Computed values

MoNb6Ru [Pmmm] was studied in HSE06 hybrid DFT, where its theoretical energy band gap equals 0.00 eV.
Within MS0, AgAuIn2Ni [P3m1] (-3% uniaxial strain along [11-20]) is found to have a theoretical energy band gap of 0.00 eV.
O9Pb3SrTa2 [P-3m1] (on the lattice of Ba3SrTa2O9) was studied in HSEsol, where its theoretical energy band gap equals 3.65 eV.
Within vdW-DF-C09, IrV5 [Cmmm] (at 6 GPa) is found to have a theoretical energy band gap of 0.00 eV.
AuClI2K4 [P2/m] was studied in BEEF-vdW, where its theoretical energy band gap equals 3.35 eV.
Within mBJ, Cu2LuO2ScSe2 [P4mm] (-3% uniaxial strain along [110]) is found to have a theoretical energy band gap of 1.75 eV.
AsLaSeSr [P21/m] was studied in HSE06 hybrid DFT, where its theoretical energy band gap equals 1.32 eV.
Within PBE0@PBE, elpasolite Br6Cs2NaY (+1.6% biaxial strain in the (001) plane) is found to have a theoretical energy band gap of 6.42 eV.
MgNiO2 [Pmmm] was studied in HSE06 hybrid DFT, where its theoretical energy band gap equals 4.74 eV.
Within HSE06 hybrid DFT, Pt2Se5Ta2Te3 [P3m1] is found to have a theoretical energy band gap of 0.00 eV.
Within DFT-LDA, Al6MoO12 [R-3] is found to have a theoretical energy band gap of 2.53 eV.
CoCs2FSSe [Cm] (+1% uniaxial strain along [11-20]) was studied in r²SCAN+rVV10, where its theoretical energy band gap equals 1.21 eV.